Computed values

When SrBa2S3 (#164) is calculated with MS0, the conduction-band effective mass is 0.46 m₀.